DFT results

Crystal & Symmetry & System & Theory & DOS within ~0.2 eV of E$_{F}$ [states/eV per atom] \\
\hline
hexagonal ZrGe$_{2}$ & P6$_{2}$22, hexagonal & at the lattice parameters of TiGe$_{2}$ & DFT (LDA) & 0.404 \\